At the PBEsol level, a neutral vacancy on the Ge sublattice (site 2 of 2) in Ge2 O8 Si1 Sn1 in Imm2, No. 44 (36-atom supercell, elemental reference states) shows an energy of formation of 11.17 eV. According to LDA, a neutral vacancy on the O sublattice (site 5 of 5) in coesite (silica) in C2/c, No. 15 (24-atom host supercell, O-rich regime) (remark: doubtful: it includes the strain energy of another functional's geometry) has an energy of formation of 5.72 eV. According to r²SCAN, a neutral N vacancy in Zr3CN2 in I4/mmm (30-atom cell, from the pure elements) has an energy of formation of 3.73 eV. At the PET-MAD-S 1.6 (machine-learned potential) level, neutral interstitial Se in Se1 Te1 Zn2 in R3m, No. 160 (biaxial ε∥ = +0.5% in (0001) ({111} in cubic indices), 28 atoms/cell, μi from the pure elements) shows an energy of formation of 1.76 eV. According to PBE, a neutral Y vacancy (site 2 of 2) in Y2TaNbO8 in C2 (24-atom cell, from the pure elements) (remark: doubtful: the cell isn't fully relaxed) has an energy of formation of 14.66 eV. According to r²SCAN, a neutral Al-on-Cu antisite in NiCuAl in Imm2 (27-atom cell, from the pure elements) (remark: doubtful: it includes the strain energy of another functional's geometry) has an energy of formation of -0.55 eV. According to revPBE+D3(BJ), a neutral Si-on-Ge antisite in GeSiO4 in P-421m (24-atom cell, from the pure elements) has an energy of formation of -3.03 eV. According to SevenNet-l3i5 (machine-learned potential), neutral Li in an interstitial position in rock-salt lead sulfide (32-atom host supercell, Pb-rich regime) has an energy of formation of -0.83 eV. At the PBEsol level, a neutral Zn-on-Al antisite in Al3 Cd1 Ga1 O8 Zn1 in R3m, No. 160 (28-atom supercell, elemental reference states) shows an energy of formation of 5.74 eV. At the r²SCAN level, a neutral vacancy on the P sublattice (next to 1 Al, 1 Ga and 2 In) in Al1 As1 Ga1 In2 P3 in Amm2, No. 38 (32-atom supercell, elemental reference states) shows an energy of formation of 3.24 eV. According to PBE, a neutral Se-on-Cd antisite in Cd1 S1 Se1 Te2 Zn3 in Cm, No. 8 (32-atom supercell, elemental reference states) has an energy of formation of 2.13 eV. At the PBE level, a neutral In-on-Ga antisite (site 2 of 4) in As2 Ga4 In1 P3 in Cm, No. 8 (30-atom supercell, elemental reference states) (remark: doubtful) shows an energy of formation of 0.30 eV. According to SevenNet-0 (machine-learned potential), a neutral vacancy on the Cu sublattice in Cu1 Sb1 Sr1 in P6_3/mmc, No. 194 (24-atom supercell, elemental reference states) has an energy of formation of 0.26 eV. At the PBEsol level, a neutral S interstitial in zinc-blende CdS in F-43m (32-atom cell, S-rich) shows an energy of formation of 1.54 eV. At the LDA level, a neutral B-on-Ga antisite in B1 Ga1 N2 in P3m1, No. 156 (36-atom supercell, elemental reference states) (remark: doubtful: it includes the strain energy of another functional's geometry) shows an energy of formation of -1.53 eV. According to r²SCAN, a neutral vacancy on the O sublattice in L-antimony(III) oxyfluoride (24-atom supercell, elemental reference states) (remark: doubtful: it includes the strain energy of another functional's geometry) has an energy of formation of 4.27 eV.